DFT results

PET-OMAD-S (machine-learned potential) predicts that the tetragonal Zr3Au (110) surface (space group P4/mmm) (9.0 Å film) has a surface formation energy of 1.51 J m⁻².

SevenNet-l3i5 (machine-learned potential) predicts that the (110) surface of Nb6CP2 (space group C2/m) (6.3 Å film) has a surface formation energy of 2.43 J m⁻².

HISS+SOC predicts that the monoclinic Li2Ba2ZrS5 (010) surface (space group C2/m) (6.0 Å film) (remark: doubtful: it includes the strain energy of another functional's geometry) has a surface formation energy of 0.79 J m⁻².

EAM (force field) gives the tetragonal Ta5W4Pt (101) surface (space group P4/mmm) (12.7 Å film) a surface formation energy of 2.57 J m⁻².